DFT results

Task: estimate the a mean-field microkinetic model on rev-vdW-DF2 (worse than guessing on published processes) result for thermal ALD of WSi2 on Si-terminated tetragonal WSi2(112) using WOCl4 and then SiH3CH3 (doses: 10 Pa for 2 s then 100 Pa for 10 s, with 5 s purges) (remark: this model missed its lab check; some by-products' volatility is assumed; saturation is unsure, as dense layers rebuild the surface; no growth of WSi2, with solid SiO2 favoured; that may be false, as this functional puts deposition too far uphill; not yet steady).
Answer: net growth per cycle (GPC) of Si at 300 °C 0.00 atoms/nm² and net growth per cycle (GPC) of W at 300 °C 0.00 atoms/nm²

Q: What does a mean-field microkinetic model on optB88-vdW//rev-vdW-DF2 (worse than guessing on published processes) give for thermal ALD of TiSi2 on Si-terminated C49-TiSi2(021) (axes a < c < b) from TiI4, then Si3H8 (doses: 10 Pa for 2 s then 100 Pa for 10 s, with 5 s purges) (remark: this model missed its lab check; some by-products' volatility is assumed; no growth of TiSi2; that may be false, as this functional puts deposition too far uphill)?
A: The net growth per cycle (GPC) of Si at 200 °C is 0.071 atoms/nm² and the net growth per cycle (GPC) of Ti at 200 °C is 0.035 atoms/nm².

Task: estimate the a mean-field microkinetic model on RPBE//rev-vdW-DF2 (worse than guessing on published processes) result for thermal ALD, film: TaSi2, starting surface: TaSi2(10-12), Si-terminated, pulse sequence: TaCl5, Si2H6 (doses: 10 Pa for 2 s then 100 Pa for 10 s, with 5 s purges) (remark: this model missed its lab check; some by-products' volatility is assumed; saturation is unsure, as dense layers rebuild the surface; no growth of TaSi2; that may be false, as this functional puts deposition too far uphill).
Answer: net growth per cycle (GPC) of Si at 100 °C 0.00 atoms/nm², net growth per cycle (GPC) of Ta at 100 °C 0.00 atoms/nm², net growth per cycle (GPC) of Si at 200 °C 0.00 atoms/nm², net growth per cycle (GPC) of Ta at 200 °C 0.00 atoms/nm², net growth per cycle (GPC) of Si at 300 °C 0.00 atoms/nm² and net growth per cycle (GPC) of Ta at 300 °C 0.00 atoms/nm²